DFT results

* (100) 180° DW in polar Pca21-phase Hf0.5Zr0.5O2, with the tetragonal pattern reversed and the polar layers shifted by half a cell, cations ordered in planes that alternate along c: HSE06 on r2SCAN+rVV10 geometries (remark: not checked against measurements) calculated band-gap energy (of a single domain, on the supercell's k-mesh) 5.62 eV, calculated band-gap energy (with the walls, on the supercell's k-mesh) 5.39 eV, VBM shift relative to a single domain 0.10 eV, conduction band minimum relative to that of a single domain -0.13 eV
* Te-substituted Pca2₁ HfO2, 6.25% of cation sites, no applied stress, one quasirandom Hf30Te2O64 supercell, single-domain homogeneous reversal, Pbcm-mediated, O crossing from one side of the cation planes to the other: HSE06 on r2SCAN+rVV10 geometries calculated band-gap energy (at the transition state) 4.72 eV
* layered hexagonal (held flat) Al0.75Sc0.25N with La on 8.33% of the cation sites, clamped to the wurtzite phase's (0001) plane at -1% biaxial strain, one quasi-random Al32Sc12La4N48 cell: HSE06 on r2SCAN+rVV10 geometries (remark: this method missed its lab check) calculated band-gap energy (counting any defect levels) 2.62 eV
* Be-Si co-doped h-BN-like AlN (12.5% Be, 12.5% Si of cation sites), constrained to be planar, stress-free, Al36Be6Si6N48 SQS supercell, one configuration: HSE06 on r2SCAN+rVV10 geometries (remark: this method missed its lab check) calculated band-gap energy (counting any defect levels) 4.19 eV
* polar orthorhombic (Pca21) HfO2 with Si on 6.25% of the cation sites, (001) film at +1% biaxial strain, one quasi-random Hf30Si2O64 cell, lowest unconstrained path found for polarization reversal in 32 formula units: HSE06 on r2SCAN+rVV10 geometries (remark: the polar phase is strongly distorted) calculated band-gap energy (at the transition state) 6.13 eV
* wurtzite GaN containing 16.7 at.% gadolinium relative to total cations, (0001) film, 0% epitaxial strain, one Ga40Gd8N48 SQS supercell: PBEsol (remark: the same calculation in HSE06 missed its lab check; 4f levels left out) calculated band-gap energy (counting any defect levels) 1.77 eV
* t-ZrO2:Ba (P42/nmc) with 3.12% Ba on the cation sublattice and 1.56% charge-compensating V_O on the O sublattice, Zr31BaO63 SQS supercell, one configuration, matched to the polar phase's (111) plane at +1% biaxial strain, own lowest-energy orientation: PBEsol (remark: not checked against measurements; the tetragonal cell is distorted, and is tetragonal only on average) calculated band-gap energy (counting any defect levels) 3.59 eV
* wurtzite Al0.75Sc0.25N containing 16.7 at.% lanthanum relative to total cations, (0001) film, εxx = εyy = +1%, single SQS cell (Al28Sc12La8N48), lowest unconstrained switching pathway found, 48 f.u. switched: HSE06 on r2SCAN+rVV10 geometries calculated band-gap energy (at the transition state) 3.18 eV
* Sn-substituted Pca2₁ ZrO2, 25% of cation sites, fully relaxed, one Zr24Sn8O64 SQS, uniform switching through the tetragonal P4_2/nmc structure: HSE06 on r2SCAN+rVV10 geometries calculated band-gap energy (at the transition state) 5.11 eV
* Ruddlesden-Popper Sr3Hf2O7 [Cmc2_1, no. 36]: PBEsol (remark: this method missed its lab check) calculated band-gap energy 4.20 eV
* (Mg, Ti)-codoped w-AlN with Mg on 8.33% and Ti on 8.33% of cation sites, (0001) film, -1% epitaxial strain, one Al40Mg4Ti4N48 SQS supercell: HSE06 on r2SCAN+rVV10 geometries (remark: this method missed its lab check) calculated band-gap energy (counting any defect levels) 3.25 eV
* vacancy-compensated Mn-doped HfO2 in the antipolar Pbca structure, 6.25% Mn on cation sites, 3.12% V_O on O sites, stress-free, Hf30Mn2O62 SQS supercell, one configuration: r2SCAN (remark: not checked against measurements) calculated band-gap energy (counting any defect levels) 2.29 eV
* 3-layer stack of WSi2N4 in AbBcBbA BaAcAaB AbBcBbA stacking, stacking sequence read from the bottom up, capital letters denote anions: HSE06 on r2SCAN+rVV10 geometries (remark: not checked against measurements) calculated band-gap energy 2.67 eV
* t-ZrO2:Fe (P42/nmc) with 18.8% Fe on the cation sublattice and 4.69% charge-compensating V_O on the O sublattice, stress-free, Zr26Fe6O61 SQS supercell, one configuration: r2SCAN+rVV10 (remark: not checked against measurements; the tetragonal cell is distorted, and is tetragonal only on average; an electronic state is unsure) calculated band-gap energy (counting any defect levels) 1.60 eV
* wurtzite GaN with Gd on 8.33% of the cation sites, (0001) film at +3% biaxial strain, one quasi-random Ga44Gd4N48 cell, lowest unconstrained path found for polarization reversal in 48 formula units: HSE06 on r2SCAN+rVV10 geometries (remark: 4f levels left out) calculated band-gap energy (at the transition state) 2.56 eV
* antipolar Pbca phase of HfO2 with La and Ta substituted on 6.25% and 6.25% of the cation sites, respectively, stress-free, Hf28La2Ta2O64 SQS supercell, one configuration: r2SCAN+rVV10 (remark: not checked against measurements) calculated band-gap energy (counting any defect levels) 4.08 eV
* tetragonal (P42/nmc) HfO2 with Sc on 6.25% of the cation sites and Ta on 6.25% of the cation sites, stress-free, one quasi-random Hf28Sc2Ta2O64 cell: r2SCAN+rVV10 (remark: not checked against measurements) calculated band-gap energy (counting any defect levels) 4.41 eV
* 5-layer stack of BN in Ab Bc Cb Ba Ab stacking, stacking sequence read from the bottom up, capital letters denote anions: r2SCAN+rVV10 (remark: not checked against measurements) calculated band-gap energy 4.66 eV
* perovskite-structured SrTiO3, (001) film at +1% biaxial strain, space group Ima2: HSE06 on r2SCAN+rVV10 geometries (remark: not checked against measurements) calculated band-gap energy 3.62 eV
* non-polar orthorhombic (Pbcn) HfO2 with Al on 3.12% of the cation sites, Sc on 3.12% of the cation sites and compensating vacancies on 1.56% of the O sites, stress-free, one quasi-random Hf30AlScO63 cell: HSE06 on r2SCAN+rVV10 geometries (remark: not checked against measurements) calculated band-gap energy (counting any defect levels) 5.54 eV
* perovskite KTaO3, (001) film at 0% biaxial strain, space group Pm-3m: r2SCAN+rVV10 (remark: not checked against measurements) calculated band-gap energy 2.62 eV
* Ti-substituted Pca2₁ Hf0.5Zr0.5O2, 9.38% of cation sites, zero stress, single Zr15Hf14Ti3O64 SQS, lowest-energy unconstrained switching path found, 32 f.u. reversed: HSE06 on r2SCAN+rVV10 geometries (remark: the saddle is unconfirmed) calculated band-gap energy (at the transition state) 5.06 eV
* halite-type Al0.67Sc0.33N with indium replacing 8.33% of the host cations, stress-free, Al28Sc16In4N48 SQS supercell, one configuration: HSE06 on r2SCAN+rVV10 geometries (remark: this method missed its lab check) calculated band-gap energy (counting any defect levels) 2.74 eV
* wurtzite Ga0.75Sc0.25N containing 12.5 at.% lanthanum relative to total cations, stress-free, Ga30Sc12La6N48 SQS supercell, one configuration: HSE06 on r2SCAN+rVV10 geometries (remark: this method missed its lab check) calculated band-gap energy (counting any defect levels) 2.92 eV